Calculated properties

Formula & Symmetry & Functional & Result \\
\hline
Sn$_8$RhCa$_4$ & Pmm2, orthorhombic & DFT (r2SCAN) & N(E$_F$) with SOC 0.51 per eV per atom \\
BaVO(H2PO4)(PO4)·H2O & P21/c & r²SCAN+U shifted to the HSE06 gap & refractive index n (λ → ∞) 1.69; electronic contribution to the dielectric constant 2.85; refractive index n (λ = 589 nm) 1.71; long-wavelength birefringence 0.115; birefringence value (Δn) at λ = 589 nm 0.123; Abbe coefficient 53 \\
EuPbBr$_4$ & R-3m, rhombohedral & hybrid DFT (HSE06) & theoretical minimum vertical gap between the valence and conduction bands 1.83 eV \\
Ga$_2$Rh$_4$Y$_3$ & C2/m, monoclinic & DFT (r2SCAN) & G-modulus 34.2 GPa; modulus of elasticity in tension 93.4 GPa; Poisson ratio (ν) 0.36; density ρ 7.78 g/cm³; modulus of hydrostatic compression 113 GPa; universal elastic anisotropy index 0.35 \\